Formula	Space group	System	Functional	Remark	Result
a-HfO<sub>2</sub>/a-InGa<sub>3</sub>Zn<sub>2</sub>O<sub>8</sub> interface with a nearby oxygen vacancy	-	3.0 Å from interface 2 in a-HfO<sub>2</sub>, coordinated by 3 Hf, E<sub>F</sub> at the a-InGa<sub>3</sub>Zn<sub>2</sub>O<sub>8</sub> VBM, chemical potential referenced to O<sub>2</sub> molecules	HSE06 hybrid DFT	one site in one model; not converged with the cell's size; a lower structure may be missing; not checked against measurements	defect formation energy in charge state +2 -1.61 eV
the gas-phase reaction HfCpCl3 + Si(NH2)4 → Hf(NH2)CpCl2 + SiCl(NH2)3	-	second reactant: a molecular model of an amino group; surface modeled: silicon nitride	transition-state theory with Eckart tunneling on ωB97M-V//ωB97X-D3(BJ)	not checked against measurements; the pair has a much lower bound form, so the molecule may stay on the site instead; another of the model's groups binds in the highest saddle, which may lie too low; overstated, as the saddle lies below the reactants	log10 per-collision reaction probability (HPL, 100 °C) -5.2; log10 per-collision reaction probability (HPL, 200 °C) -5.2; log10 per-collision reaction probability (HPL, 300 °C) -5.7; log10 per-collision reaction probability (HPL, 400 °C) -6.0
TiN(111) + 1 ML O (next-layer N sites) + 1/3 ML H (on O)	-	reaction O-H* + Hf(NMe2)4 → O-Hf(NMe2)3* + HNMe2 (Hf(NMe2)4 = tetrakis(dimethylamido)hafnium) at a full inhibitor layer of trimethoxy(propyl)silane (bound by Si(nPr)(OMe)3 + H* → SiC5H13O2* + CH4O; 1.8 per nm²), 1.62 nm² supercell	r2SCAN+rVV10	not checked against measurements; a surface atom is drawn up, over an unknown barrier; the separated products may be too high	ΔE<sub>r</sub> for non-interacting reactants going to non-interacting products -0.28 eV
the gas-phase reaction SiHBr3 → SiBr2 + HBr	-	-	ωB97M(2)//PBE0-D3(BJ)	not checked against measurements	ΔH_298K of reaction 215.9 kJ mol⁻¹
dissociation of CuO(hfac)* into CuO* and hfac* on Cu(111)	-	hfac: hexafluoroacetylacetonate	optB88-vdW//rev-vdW-DF2	this method puts whole depositions too far uphill	reaction energy with each species adsorbed separately 0.91 eV
polar orthorhombic (Pca21) ZrO<sub>2</sub> with Y on 6.25% of the cation sites and compensating vacancies on 1.56% of the O sites	-	(001) film, -3% biaxial strain, Zr<sub>30</sub>Y<sub>2</sub>O<sub>63</sub> SQS cell, homogeneous polarization switching via Pbcm with O crossing the cation planes	GGA-PBEsol	not checked against measurements	barrier height for polarization switching 103.3 meV per formula unit; energy difference between the reversed and initial states at fixed dopant positions 1.7 meV per formula unit; c-axis spontaneous polarization, half the polarization change on switching 65.6 μC/cm2
ZrCuSi<sub>2</sub>	P4/nmm, #129	geometry optimized at the r²SCAN level	PBEsol + Boltzmann transport with a constant relaxation time	the same calculation in r2SCAN missed its lab check on Hall coefficients for a constant mean free path	low-field Hall coefficient R<sub>0</sub> for H ∥ a at T = 295 K 4.63 ×10⁻¹⁰ m³/C; initial slope dρ_H/dB of the ordinary Hall resistivity at 295 K for B ∥ c (negative if electron-like) 0.288 ×10⁻¹⁰ m³/C; direction-averaged initial slope dρ_H/dB of the ordinary Hall resistivity at 295 K (negative if electron-like) 3.19 ×10⁻¹⁰ m³/C
wurtzite GaN co-doped with Zn (16.7% of cation sites) and Ti (16.7% of cation sites)	-	(0001) epitaxial film, -2% biaxial strain, alloy modeled by one Ga<sub>32</sub>Zn<sub>8</sub>Ti<sub>8</sub>N<sub>48</sub> SQS	r2SCAN+rVV10	-	effective coordination number of gallium 3.9; mean bond length around Ga 1.928 Å; effective coordination number of zinc 3.9; mean bond length around Zn 2.001 Å; effective coordination number of titanium 3.9; mean bond length around Ti 1.911 Å
clean RuAl(110)	-	surface Ru atom (bonded to H, 6 Al and 4 Ru, and to C and Al of the adsorbate; 0.2 Å above the adsorbate-free surface's top heavy atom) beside intact adsorbed AlEt3, areal coverage of 1.00 per square nanometer	RPBE ΔSCF on r2SCAN+rVV10 geometries	its lab check passed, but had no case like this; its calibration, in a metal, may not carry over	Fermi-referenced Ru 3d5/2 XPS binding energy calibrated to a single measured peak 278.86 eV
gas-phase dissociation CH2NHMe → NHMe + CH2	-	parent molecule: methylaminomethyl radical	r2SCAN-D4//ωB97X-D3(BJ)	not checked against measurements	bond dissociation energy (BDE) at 0 K 3.98 eV
CH3CCHC adsorbed on Co/Si-terminated CoSi2(110)	-	-	rev-vdW-DF2	this method missed its lab check	formation energy w.r.t. CH<sub>4</sub>(g) + H<sub>2</sub>(g) 4.17 eV
bare Co(0001)	-	reaction [C2H5O]* + Ru(EtCp)2 → EtCp* + [C2H5O]Ru(EtCp) (Ru(EtCp)2 = bis(ethylcyclopentadienyl)ruthenium) at a full inhibitor layer of ethanol (bound by EtOH → C2H5O* + ½ H2; 5.4 per nm²), 1.47 nm² cell	r2SCAN+rVV10	an inhibitor lifts off the surface, over an unknown barrier; an unconfirmed saddle	length of the reacting Ru–O bond in the transition-state structure 2.61 Å; shortest reacting Ru–C distance at the TS (of 5) 2.17 Å; r<sub>TS</sub>(Ru–C), longest of 5 reacting contacts 2.53 Å; length of the reacting C–Co bond in the transition-state structure 3.19 Å
IGZO	R3m, #160	Ag<sub>Zn</sub> center	r2SCAN with HSE06 band edges	less sure for a partly filled d or f shell; the host's gap may be too narrow; this method missed its lab check	(+/0) CTL above the VBM 1.33 eV; (+/0) CTL below the CBM 1.70 eV; (0/−) CTL above the VBM 2.38 eV; (0/−) CTL below the CBM 0.65 eV
interstitial F at the coincidence interface of C54 TiSi2(001) with two sheets of graphene	-	one solute atom per 0.59 nm², matched at 1:4 surface cells, rotated by 0.1°, graphene strained by -2.8% and -3.4%, with a the shortest axis and c the longest	rev-vdW-DF2	the same calculation in r2SCAN missed its lab check; an idealized interface, with no sites tried inside the graphene	Rice-Wang strengthening potency per solute atom for solute remaining on graphene after fracture (negative for an embrittler) 2.70 eV
bond-breaking step that turns adsorbed CH<sub>3</sub>CNCH<sub>3</sub> into adsorbed CH<sub>3</sub>CNCH<sub>2</sub> plus hydrogen adatom on Al/Ir-terminated IrAl(110)	-	-	rev-vdW-DF2	not checked against measurements	reaction energy with each species adsorbed separately 0.45 eV
ZrBe<sub>2</sub>	P6/mmm, #191	-	r2SCAN meta-GGA	not checked against measurements; the lattice has imaginary phonons at 295 K in one or more functionals	S<sub>F</sub>,open/S<sub>F</sub>,total 85 %; closed hole pockets, proportion of FS area 15 %
adsorbate-free W (110) facet	-	Co atom (in C6H5CoO; bonded to 6 C, and to 3 W of the surface) of reacted CoCp(CO)2 (split into C6H5CoO (on W) and CO (on W)), areal coverage of 0.88 per square nanometer	PBEsol ΔSCF on r2SCAN+rVV10 geometries	its lab check passed, but had no case like this; its calibration, in a metal, may not carry over; other products may be lower; less sure for a transition metal in a compound	Fermi-referenced Co 2p3/2 XPS binding energy calibrated to a single measured peak 778.92 eV
a free-standing (101) film of 6 cation layers cut from tetragonal (P42/nmc) HfO2	-	indexed on a 3.6 × 3.6 × 5.2 Å cell, bare, doped with 1 La for Hf and 1 F for O per 45 Å² cell, dopants in the outermost cation layer	r2SCAN on r2SCAN+rVV10 geometries	not checked against measurements; the doped film is only metastable	solution energy (taking up hexagonal La2O3 and HF and giving off monoclinic HfO2 and H2O) -2.912 eV per La; change in vacuum-level offset upon doping (face nearer the dopants minus far face) -0.49 eV
zinc-blende InP	F-43m	Bi on In's site	HSE06 hybrid DFT	-	E<sub>ZPL</sub> (hole capture, initial charge 0) 0.79 eV; lattice reorganization energy λ (h⁺ capture, initial q = 0) 0.19 eV; mean phonon energy E<sub>ph</sub> for capture of a hole by the 0 charge state 27 meV; lower bound on the Huang–Rhys factor S for hole capture in charge state 0 7.0; classical hole capture barrier from the configuration coordinate diagram (initial charge 0) 0.48 eV; luminescence band maximum for radiative capture of a hole by the defect with charge 0 0.60 eV
bare Mo(110) versus amorphous HfO2 with 6.7 OH per nm²	-	initial uptake of tetrakis(dimethylamido)hafnium after the inhibitor butylphosphonic acid (100 Pa; a full layer wherever it stays), precursor at 10 Pa	transition-state theory on r2SCAN+rVV10 (no better than guessing on published processes)	this method missed its lab check on sticking probabilities; first steps on ideal surfaces, not a film's selectivity; one patch of a glass that a learned potential made; this approach missed its lab check on selectivity; uptake on HfO2 is rough; uptake on Mo(110) may be too low	log10(R_Mo(110)/R_HfO<sub>2</sub>) for uptake at 150 °C -61.2; log10(R_Mo(110)/R_HfO<sub>2</sub>) for uptake at 250 °C -49.2; log10(R_Mo(110)/R_HfO<sub>2</sub>) for uptake at 350 °C -41.1
Os(0001)/Ir(111) interface (hcp/fcc)	-	bottom-up layer order, up to 0.4% applied strain, close-packed rows parallel	r2SCAN meta-GGA	an idealized interface	interface distance d<sub>int</sub> between the bottom Os and top Ir slabs 2.18 Å; minimum Os-Ir distance between the bottom Os layer and the top Ir layer 2.69 Å
perovskite SrHfO3 with 4 Ca for Sr in 8 formula units	-	one quasi-random cell, stress-free, space group Pm, pseudocubic axes a ≤ b ≤ c	DFT-LDA	not checked against measurements; the perovskite cell's tilts and polarity may come from its cation order; includes local shifts around the defects	mean polar displacement Δ_Hf along a 0.000 Å; average b-axis polar displacement of hafnium atoms 0.006 Å; average Hf polar off-centering along c 0.007 Å; ionic polarization P<sub>ion</sub> (nominal charges) 2.0 μC/cm2
gas-phase dissociative electron attachment e⁻ + CH3CF2 → CH2=CF2 + H⁻	-	parent molecule: 1,1-difluoroethyl radical	CCSD(T)//ωB97X-D3(BJ)	not checked against measurements	thermochemical threshold at 0 K 0.94 eV
rutile titanium(IV) oxide	P4<sub>2</sub>/mnm, #136	Ga<sub>Ti</sub> center, charge state -1	r2SCAN meta-GGA	-	O Bader charge (mean of 6 atoms, 2.0 Å from defect centre) -1.18 e; Ti Bader charge (mean of 2 atoms, 3.0 Å from defect centre) 2.35 e; O Bader charge (mean of 4 atoms, 3.5 Å from defect centre) -1.18 e; Ti Bader charge (mean of 4 atoms, 3.5 Å from defect centre) 2.34 e
amorphous In-Ga-Zn oxide (In:Ga:Zn = 5:1:3)	-	In atom (neighbours O at 2.05, 2.13, 2.20, 2.21 and 2.37 Å; H at 2.20 Å; nearest metal In at 3.09 Å; 2.2 Å from the defect) at interstitial H (charge 0; as H on metal; nearest metals Zn at 1.7 Å, In at 2.2 Å, Zn at 2.6 Å, Ga at 3.0 Å and Ga at 3.2 Å)	HSE06 on r2SCAN geometries	a learned potential made the glass; the structure isn't a minimum in HSE06; this method's Ga and In couplings were 30 to 70% too small in two measured radicals; the isotropic part lacks core polarization; this form is never the stable one in HSE06	isotropic ¹¹⁵In HFCC -143 MHz; ¹¹⁵In hyperfine interaction along the principal axis of weakest coupling -123 MHz; ¹¹⁵In hyperfine coupling tensor principal component (intermediate in magnitude) -153 MHz; ¹¹⁵In hyperfine coupling tensor principal component (largest in magnitude) -154 MHz
corundum (aluminum(III) oxide)	-	V<sub>Al</sub> center, charge -1, spin 1, about C1 symmetry, nucleus: Al with 6 O at 1.76 to 2.08 Å, 1.94 Å from the atom with the most spin, mean of 2 alike	DD-PBE0 on HSE06 geometries	-	²⁷Al C<sub>Q</sub> -6.08 MHz; N↑ − N↓ in the atom's Voronoi cell -0.006 electrons
amorphous In-Ga-Zn oxide (In:Ga:Zn = 1:1:2)	-	O atom (bonded to 2 In and 1 Ga; 2.91 Å from the defect) at an O vacancy (charge +2; the missing O was bonded to 1 In, 1 Ga and 2 Zn; nearest metals Zn at 2.4 Å, In at 2.4 Å, Zn at 2.6 Å, Ga at 2.8 Å and Ga at 3.6 Å)	r2SCAN meta-GGA	such values missed their lab check; a learned potential made the glass; includes a lasting rearrangement of the glass	C_Q(¹⁷O) -5.09 MHz; EFG asymmetry parameter η 0.78
initially bare Rh(100), after adsorbing 7.0 O per nm²	-	reaction O(g) → O(surface), 1.15 nm² cell	RPBE//r2SCAN+rVV10	r2SCAN+rVV10 missed its lab check	mean energy of reaction for building up this coverage from zero -4.48 eV
wurtzite Al0.75Sc0.25N with Y on 12.5% of the cation sites	-	stress-free, one quasi-random Al30Sc12Y6N48 cell	r2SCAN meta-GGA	the same calculation in r2SCAN+rVV10 missed its lab check	k<sub>t</sub>^2 19.3 %
HexSH adsorbed on α-cristobalite SiO2(101) with 2.4 OSiMe3 and 2.4 OH per nm²	-	molecular adsorption, coverage 0.61 nm⁻²	r2SCAN+rVV10	one of several forms of this termination	shortest O-H···S hydrogen bond length, from surface H to acceptor S 2.29 Å
HfO<sub>2</sub>, tetragonal, S.G. P42/nmc, cation sites 3.12% Gd and 3.12% Nb	-	0 GPa, Hf<sub>30</sub>GdNbO<sub>64</sub> quasirandom supercell, single configuration	HSE06 hybrid DFT	not checked against measurements	mean optical dielectric constant 4.48
gas-phase reaction AlMe2(OEt) → AlHMe2 + MeCHO	-	-	transition-state theory on CCSD(T)//PBE0-D3(BJ)	not checked against measurements; the saddle lies below the separated products	decadic logarithm of k∞ in s⁻¹ at a temperature of 200 °C -5.4; decadic logarithm of k∞ in s⁻¹ at a temperature of 300 °C -2.1; decadic logarithm of k∞ in s⁻¹ at a temperature of 400 °C 0.2